We ran DFT (r2SCAN) on the (110) surface of YCu7O12 (Im-3) (ending in 2 O over O) and found that its surface energy averaged over both terminations is 1.18 J/m2 and its mean direction-averaged surface stress (tensile positive) is 2.3 N/m. We ran hybrid DFT (HSE06) on a (010)-oriented surface of orthorhombic Y₂Mo₃O₁₂ (Pbcn, orthorhombic) (2 O termination above 2 O, Mo and 2 Mo, from the bulk band edges) and found that its valence band maximum below the vacuum level is 10.58 eV.